DFT results

Q: What does HSE06 ΔSCF on r²SCAN+rVV10 geometries give for a surface O atom (bonded to Si, and to Si of the adsorbate; 0.1 Å above the adsorbate-free surface's top heavy atom) beside the adsorbed product of the step O-H* + Si2H6 → O-SiH3* + SiH4 on SiO2(101) (α-cristobalite, single SiOH: 4.9 nm⁻²) (areal coverage of 0.61 per square nanometer) (remark: its lab check passed, but had no case like this; the product may have lower forms)?
A: The O 1s BE (vs. E_vac of the adsorbate-free surface, one-point calibration to experiment) is 537.91 eV and the O 1s CLS relative to the substrate component is -0.04 eV.